r2SCAN on HSE06 geometries predicts that Cd on Ga's site next to Cd on Ga's site in zinc-blende GaP (space group F-43m) (charge -1, spin 1/2, about C2v symmetry, nucleus: P with 3 Ga at 2.33 to 2.35 Å and 1 Cd at 2.53 Å, 3.92 Å from the atom with the most spin, mean of 2 alike) (remark: the isotropic part lacks core polarization) has an isotropic ³¹P hyperfine coupling a of 86.9 MHz and an axial ³¹P hyperfine coupling b (A∥ = a + 2b) of 44.6 MHz.